* intermetallic BaLaMg$_{2}$In$_{2}$ in P-3m1, No. 164: DFT-r2SCAN field gradient Vzz (In) 8.48 ×10²¹ V/m², field gradient's asymmetry (In) 0.00, quadrupole coupling size (In) 158 MHz, highest NQR line (In) 26.4 MHz
* Ca2RhCu2 in Immm: DFT-r2SCAN reflectance (450 nm) 52 %, reflectance (550 nm) 55 %, reflectance (633 nm) 57 %, reflectance (650 nm) 58 %
* C12H12CoS in C2: r²SCAN+rVV10 elastic constant (C46) -0.3 GPa
* I3 O9 Sm1 in P2$_{1}$/c, No. 14: DFT-r2SCAN electron mass (at 19° from [101]) 3.2 m_e, electron mass (along b) 3.5 m_e, electron mass (at 15° from [10−1]) 6.3 m_e
* CrMnSi2 in P21: DFT-r2SCAN (remark: metallic, and in good metals electrons carry most of the heat) bulk over shear modulus 1.52, longitudinal sound speed 8.07 km/s, transverse sound speed 4.78 km/s, mean sound speed 5.29 km/s, Debye temperature 690 K, minimum lattice thermal conductivity 1.9 W/(m K)
* yttrium tungsten ruthenium boride (Y$_{2}$WRu$_{5}$B$_{2}$) in P4/mbm, No. 127: DFT-r2SCAN reflectance (450 nm) 55 %, reflectance (550 nm) 55 %, reflectance (633 nm) 53 %, reflectance (650 nm) 53 %
* intermetallic AgZn$_{2}$Ga$_{4}$ in P1, No. 1: DFT-r2SCAN electrons per atom (filled shells, Ag 4d) 9.7, band centre from the Fermi level (filled shells, Ag 4d) -5.45 eV, electrons per atom (filled shells, Zn 3d) 9.9, band centre from the Fermi level (filled shells, Zn 3d) -7.82 eV, electrons per atom (filled shells, Ga 4s) 1.3, band centre from the Fermi level (filled shells, Ga 4s) -5.97 eV
* Ce1 H2 I4 Y1 in P-6m2, No. 187: r²SCAN+rVV10 site moments (Ce) 0.93 μB
* palladium rhodium selenide (PdRh$_{2}$Se$_{4}$) in C2/m, No. 12: DFT-r2SCAN nearest neighbours (Rh–Se) 2.45 Å, nearest neighbours (Pd–Se) 2.61 Å
* lithium indium aluminum telluride (Li$_{2}$InAlTe$_{4}$) in I-4, No. 82: r²SCAN+rVV10 distance to the next valence band 0.05 eV
* Re2 Se1 Te3 in P-1, No. 2: r²SCAN+rVV10 electrons per atom (filled shells, Re 5d) 6.0, band centre from the valence band top (filled shells, Re 5d) -3.00 eV, electrons per atom (filled shells, Te 5s) 1.8, band centre from the valence band top (filled shells, Te 5s) -11.66 eV, electrons per atom (filled shells, Te 5p) 4.1, band centre from the valence band top (filled shells, Te 5p) -3.47 eV
* La3Ru8B6 in Fmmm: DFT-r2SCAN unscreened plasma energy of free electrons 2.98 eV, least unscreened plasma energy over polarisations 2.62 eV, lowest plasmon 12.76 eV, sunlight absorbed by an opaque piece 43 %, daylight through a 10 nm film 32 %, width of hyperbolic range 0.00 eV
* intermetallic Mg$_{2}$PdGa$_{2}$ in C2/m, No. 12: DFT-r2SCAN bulk modulus 73 GPa
* nickel palladium antimonide (Ni$_{2}$PdSb$_{6}$) in P-31m, No. 162: DFT-r2SCAN width of hyperbolic range 0.00 eV, mean interband ε2 from 800 to 2500 nm 45
* intermetallic SrInAl in Pnma, No. 62: DFT-r2SCAN mean Bader charge (Sr) 1.30 e, mean Bader charge (In) -1.19 e, mean Bader charge (Al) -0.11 e
* barium calcium zinc oxide (BaCa$_{2}$ZnO$_{4}$) in Cmcm, No. 63: DFT-r2SCAN field gradient Vzz (Ba) -5.76 ×10²¹ V/m², field gradient's asymmetry (Ba) 0.93, quadrupole coupling size (Ba) 32.9 MHz, highest NQR line (Ba) 18.7 MHz, field gradient Vzz (Ca) 1.25 ×10²¹ V/m², field gradient's asymmetry (Ca) 0.12
* lutetium copper silicide (Lu$_{3}$Cu$_{4}$Si$_{4}$) in Immm, No. 71: DFT-r2SCAN states at the Fermi level per eV per atom of its element (Lu 5d) 0.33, states at the Fermi level per eV per atom of its element (Lu 4f) 0.002, states at the Fermi level per eV per atom of its element (Cu 3d) 0.081, states at the Fermi level per eV per atom of its element (Si 3p) 0.15
* intermetallic La$_{12}$Co$_{6}$Pt in Im-3, No. 204: DFT-r2SCAN calculated band gap 0.00 eV
* Cl1 K1 O2 in Cmcm, No. 63: DFT-r2SCAN field gradient Vzz (K) 1.00 ×10²¹ V/m², field gradient's asymmetry (K) 0.44, quadrupole coupling size (K) 1.46 MHz, highest NQR line (K) 0.755 MHz, field gradient Vzz (Cl) -50.3 ×10²¹ V/m², field gradient's asymmetry (Cl) 0.48
* intermetallic Sc$_{2}$AgIn$_{3}$ in Pmm2, No. 25: DFT-r2SCAN electrons per atom (filled shells, In 5p) 2.4, band centre from the Fermi level (filled shells, In 5p) -2.97 eV
* intermetallic YGa$_{6}$Al$_{5}$ in Cmmm, No. 65: DFT-r2SCAN states at the Fermi level per eV per atom of its element (Y 4d) 0.60, states at the Fermi level per eV per atom of its element (Ga 4s) 0.11, states at the Fermi level per eV per atom of its element (Ga 4p) 0.27, states at the Fermi level per eV per atom of its element (Al 3p) 0.22
* Ti8MnSn2 in Immm: DFT-r2SCAN mean Bader charge (Ti) 0.73 e, mean Bader charge (Mn) -2.12 e, mean Bader charge (Sn) -1.87 e
* silver copper fluoride (AgCuF$_{3}$) in C2/c, No. 15: r²SCAN+U net moment 0.00 μB/atom
* Mg4Ir7Sb6 in Im-3m: DFT-r2SCAN bulk modulus 153 GPa
* zinc tin fluoride (ZnSnF$_{4}$) in C2/c, No. 15: r²SCAN shifted to the HSE06 gap refractive index at 589 nm (along b) 1.65, refractive index at 589 nm (at 7° from c) 1.65, refractive index at 589 nm (nearly perpendicular to the bc plane) 1.69
* intermetallic Sr$_{2}$Sn$_{2}$Bi in Cmmm, No. 65: r²SCAN+rVV10 absorption of a small sphere in water (400 to 700 nm) 11 μm²/μm³, absorption of a small sphere in water (700 to 1350 nm) 8.1 μm²/μm³
* As1 Ge2 Nb5 in I4/mcm, No. 140: DFT-r2SCAN resistivity times mean free path along worst axis 12.7 ×10⁻¹⁶ Ω m²
* C6H11N7O4 in P-1: r²SCAN+rVV10 calculated least direct gap 3.08 eV
* Ge1 Mg4 Si1 in P4/mmm, No. 123: DFT-r2SCAN mean Bader basin volume (Mg) 7.2 Å³, mean Bader basin volume (Ge) 49.6 Å³, mean Bader basin volume (Si) 49.7 Å³
* Ge1 Se1 in R3m, No. 160: DFT-r2SCAN distance to the next valence band 2.05 eV
* intermetallic BaLaAu$_{2}$Zn$_{2}$ in P-3m1, No. 164: DFT-r2SCAN calculated band gap 0.00 eV
* intermetallic VMo$_{5}$Al$_{2}$ in P-4m2, No. 115: DFT-r2SCAN mean Bader basin volume (V) 11.2 Å³, mean Bader basin volume (Mo) 17.9 Å³, mean Bader basin volume (Al) 9.2 Å³